DFT results

r2SCAN meta-GGA predicts that BaZn2MoN4 in P3121 has a cell volume per atom of 14.3 Å3/atom.
r2SCAN meta-GGA predicts that TaW₂N₅ in Pca2₁, orthorhombic has a cell volume per atom of 11.7 Å3/atom.
r2SCAN meta-GGA gives NaCaCd₂GeBi in P2₁/m, monoclinic a cell volume per atom of 25.6 Å3/atom.
r2SCAN meta-GGA predicts that Ti4Cr2Ge5 in Ibam has a cell volume per atom of 15.1 Å3/atom.
r2SCAN meta-GGA gives Mg₃WO₆ in R3̄, rhombohedral (treated as non-magnetic) a cell volume per atom of 10.8 Å3/atom.
r²SCAN+rVV10 gives AgSnBr₃ in R3c, rhombohedral a cell volume per atom of 31.1 Å3/atom.
HSE06 hybrid DFT gives Ca₂Mg₃CdNiS₇ in R3m, rhombohedral a cell volume per atom of 19.0 Å3/atom.
r2SCAN meta-GGA gives V₁₂Cu₃Ga₄AlN₄ in R3, rhombohedral a cell volume per atom of 11.5 Å3/atom.
r²SCAN+rVV10 gives Zr₂SiSe₆ in P2₁/c, monoclinic a cell volume per atom of 25.9 Å3/atom.
r²SCAN+rVV10 predicts that Al₂SeF₄ in Amm2, orthorhombic has a cell volume per atom of 15.7 Å3/atom.
r²SCAN+U gives CoFe₃In₃O₁₀ in R3m, rhombohedral a cell volume per atom of 11.8 Å3/atom.
r2SCAN meta-GGA gives V₂Si in I4/mcm, tetragonal a cell volume per atom of 13.1 Å3/atom.
r²SCAN+U gives NiCr₂ZrO₆ in P1̄, triclinic a cell volume per atom of 10.2 Å3/atom.
r²SCAN+rVV10 gives ZrTiWS₇ in P1, triclinic a cell volume per atom of 19.9 Å3/atom.
r2SCAN meta-GGA gives ZrNb₄N₆ in P6₃22, hexagonal (treated as non-magnetic) a cell volume per atom of 11.4 Å3/atom.
r²SCAN+rVV10 predicts that HfRuTaO₇ in P2₁/c, monoclinic has a cell volume per atom of 10.3 Å3/atom.
r2SCAN meta-GGA predicts that Mg2ScNbO6 in R3 has a cell volume per atom of 11.0 Å3/atom.
r²SCAN+rVV10 gives PdIn₂GeTe₅ in P3m1, trigonal a cell volume per atom of 30.2 Å3/atom.
r2SCAN meta-GGA predicts that Ca₂ZnZrS₅ in Pnma, orthorhombic (treated as non-magnetic) has a cell volume per atom of 21.3 Å3/atom.
r2SCAN meta-GGA predicts that BeMoO4 in I-4 has a cell volume per atom of 19.1 Å3/atom.
HSE06 hybrid DFT predicts that ZrV₂O₅ in Cmcm, orthorhombic has a cell volume per atom of 12.3 Å3/atom.
r²SCAN+rVV10 gives MoCuAsS in R3m, rhombohedral a cell volume per atom of 16.2 Å3/atom.
r2SCAN meta-GGA gives BaZn₃O₄ in Pmn2₁, orthorhombic a cell volume per atom of 14.2 Å3/atom.
r2SCAN meta-GGA predicts that MnAuSi₂ in Pmma, orthorhombic has a cell volume per atom of 18.3 Å3/atom.
r2SCAN meta-GGA gives Y₂Cu₂MgS₅ in P2₁/c, monoclinic a cell volume per atom of 19.1 Å3/atom.
r²SCAN+U predicts that TaWO₅ in Pba2, orthorhombic has a cell volume per atom of 12.4 Å3/atom.
r2SCAN meta-GGA gives LaLuGa2O6 in C2/c a cell volume per atom of 13.7 Å3/atom.
r²SCAN+rVV10 predicts that Fe₃Zn₃As₄ in Im3̄m, cubic has a cell volume per atom of 15.2 Å3/atom.
r²SCAN+U+rVV10 predicts that (H3O)FeO(AsF6)2 in Pnma has a cell volume per atom of 11.3 Å3/atom.
r2SCAN meta-GGA predicts that Ti₂Mo₃Mn₆In in Immm, orthorhombic has a cell volume per atom of 15.1 Å3/atom.
r2SCAN meta-GGA gives SrZnSn₅ in R3m, rhombohedral a cell volume per atom of 31.7 Å3/atom.
r2SCAN meta-GGA predicts that Ta₂MoO₇ in P2₁/c, monoclinic has a cell volume per atom of 11.7 Å3/atom.